Simulation summary

silicon mononitride in Pbca
functional: HSE06
calculated minimum direct band gap: 3.39 eV
density: 2.96 g/cm3
measured: SiN (phase not stated): density 3.17 g/cm³ (silicocyanogen, (Si2N2)x)